formula & functional & remark & result \\
\hline
non-crystalline Ge–Sb–Se (10 at.% Ge, 22 at.% Sb and 68 at.% Se) & r2SCAN & a learned potential made the glass & static dielectric constant ε0 15.7 \\
non-crystalline Ge–Te–Se (11 at.% Ge, 10 at.% Te and 79 at.% Se) & r²SCAN with HSE06's shift & a learned potential made the glass; this method failed a lab check: Tauc gap, between like materials & theoretical Eg (Tauc) 1.31 eV \\
amorphous Y37Al35Si28 oxynitride with 10% N & r2SCAN & a learned potential made the glass & static dielectric constant ε0 11.3 \\
amorphous Si8As7Se76.5Te8.5 & r²SCAN+D3 & a learned potential made the glass & ΔEf -0.0487 eV/atom \\
non-crystalline Zr0.64Ta0.36Ox & r²SCAN+rVV10 & a learned potential made the glass & dens. 6.533 g/cm^3; elastic modulus 119 GPa; average cation CN 6.35; mean bond length 2.083 Å; energy of formation -3.42 eV/atom \\
non-crystalline Sn0.37In0.3Ga0.2Zn0.13Ox & r²SCAN+rVV10 & a learned potential made the glass & dens. 6.265 g/cm^3; elastic modulus 109 GPa; average cation CN 5.32; mean bond length 2.056 Å; energy of formation -1.78 eV/atom \\
amorphous Fe56B24Y11Si9 & r2SCAN & a learned potential made the glass & dens. 6.212 g/cm^3; mean coordination number ⟨r⟩ 11.3; mean bond length 2.543 Å; energy of formation -0.0932 eV/atom \\
non-crystalline Hf-Al-O-N (cation ratio Hf:Al = 71:29, N/(N+O) = 0.1) & r2SCAN & a learned potential made the glass & static dielectric constant ε0 17.4 \\
non-crystalline Si0.72Ba0.28Ox & r2SCAN & a learned potential made the glass & static dielectric constant ε0 7.71 \\
non-crystalline Hf0.63Zn0.37Ox & r²SCAN+rVV10 & a learned potential made the glass & dens. 8.264 g/cm^3; elastic modulus 121 GPa; average cation CN 5.57; mean bond length 2.069 Å; energy of formation -3.10 eV/atom \\
non-crystalline Si-Al-O-N (cation ratio Si:Al = 70:30, N/(N+O) = 0.63) & r²SCAN+rVV10 & a learned potential made the glass & dens. 3.002 g/cm^3; elastic modulus 204 GPa; average cation CN 4.07; mean bond length 1.755 Å; energy of formation -1.78 eV/atom \\
non-crystalline Al-Ba-Si-Sr-O-N (cation ratio Al:Ba:Si:Sr = 54:25:16:5, N/(N+O) = 0.12) & r2SCAN & a learned potential made the glass & static dielectric constant ε0 10.0 \\